{"formula": "trigonal CoAuSn2", "sg": "P-3m1", "xc": "DFT-PBE", "lowest optical phonon at the zone centre (negative if imaginary) [cm⁻¹]": 91.39}
{"formula": "orthorhombic HfZr3O8", "sg": "C222", "case": "-1.5% biaxial strain in the (100) plane", "xc": "DFT-r2SCAN", "electron effective mass [m_e]": 0.62}